Calculated properties

NiFeHfO5 (P21/c)
functional: r2SCAN+U
site magnetic moment (max.): 3.87 Bohr magnetons
magnetic polarization J: 0.00 T
FM stabilisation energy against the most favourable competing order: -62 meV per magnetic atom

Li2Cr2B4O9(OH)3 (P1, no. 1)
functional: r2SCANh
site magnetic moment (max.): 2.36 Bohr magnetons
magnetic polarization J: 0.00 T
FM stabilisation energy against the most favourable competing order: -3 meV per magnetic atom

ScOsO4 (P2_12_12, no. 18)
functional: DFT-r2SCAN
site magnetic moment (max.): 1.15 Bohr magnetons
magnetic polarization J: 0.00 T
FM stabilisation energy against the most favourable competing order: -255 meV per magnetic atom

Sr2Ti2AsF5 (P2/c, no. 13)
functional: r2SCAN+U
site magnetic moment (max.): 1.44 Bohr magnetons
magnetic polarization J: 0.00 T
abs((N_↑ − N_↓)/(N_↑ + N_↓)) at EF: 13 %
FM stabilisation energy against the most favourable competing order: -5 meV per magnetic atom

Y3ZrCr6Mn2Al6C6 (Cm, no. 8)
functional: DFT-r2SCAN
site magnetic moment (max.): 2.50 Bohr magnetons
magnetic polarization J: 0.07 T
abs((N_↑ − N_↓)/(N_↑ + N_↓)) at EF: 0.00 %
FM stabilisation energy against the most favourable competing order: -38 meV per magnetic atom

ThMnZnSi (Cmcm, no. 63)
functional: DFT-r2SCAN
site magnetic moment (max.): 3.47 Bohr magnetons
magnetic polarization J: 0.00 T
abs((N_↑ − N_↓)/(N_↑ + N_↓)) at EF: 0.00 %
FM stabilisation energy against the most favourable competing order: -125.6 meV per magnetic atom

ordered Cu2Ge0.25Si0.75O4 (C222, no. 21)
functional: r2SCAN+U
site magnetic moment (max.): 0.71 Bohr magnetons
magnetic polarization J: 0.00 T
FM stabilisation energy against the most favourable competing order: -10 meV per magnetic atom

Bi2FeO5 (P2_1, no. 4)
functional: r2SCAN+U+rVV10
remark: the magnetic order is undecided
site magnetic moment (max.): 3.76 Bohr magnetons
magnetic polarization J: 0.14 T
abs((N_↑ − N_↓)/(N_↑ + N_↓)) at EF: 94 %
FM stabilisation energy against the most favourable competing order: -54.2 meV per magnetic atom